PBE0-D3(BJ)/SMD//B3LYP-D4 with no outer waters run on displacement of one H2O from [Au(C2H4O2)(OH)(H2O)2]²⁺(aq) by C2H3O2⁻(aq) to form [Au(C2H3O2)2(H2O)2]⁺(aq), ligand, in any protonation state: acetate (remark: the same calculation in ωB97M-V/SMD missed its lab check; the method's mean absolute error on like measurements is 10.0 log units) finished: common logarithm of the equilibrium binding constant at 25 °C = 20.3
ωB97M-V/C-PCM//B3LYP-D4 with no outer waters run on the aqueous equilibrium [Pd(C2H4NO2)(H2O)2]⁺ + C2H4NO2⁻ ⇌ [Pd(C2H4NO2)2] + 2 H2O, ligand, in any protonation state: glycinate (remark: the same calculation in ωB97M-V/SMD missed its lab check; a structure keeps a stray imaginary mode) finished: common logarithm of the equilibrium binding constant at 25 °C = 25.9